clean Mo(110) surface, reaction Mo(C6H6)2 → C12H11Mo* + H* (by C-H scission) at a full inhibitor layer of (dimethylamino)trimethylsilane (bound by SiMe3(NMe2) → SiC5H14N* + ½ H2; 2.0 per nm²), 1.54 nm² cell, gas at 10 Pa by transition-state theory on r2SCAN+rVV10 (remark: not checked against measurements; a structure isn't fully relaxed; an unconfirmed saddle; assumes that the H is carried off; the inhibitors move aside, over an unknown barrier; with estimated vibrations) -> log10 of the net rate per site in s⁻¹ at 150 °C, ignoring competing reactions -2.3, log10 of the net rate per site in s⁻¹ at 250 °C, ignoring competing reactions -2.1, log10 of the net rate per site in s⁻¹ at 350 °C, ignoring competing reactions -1.8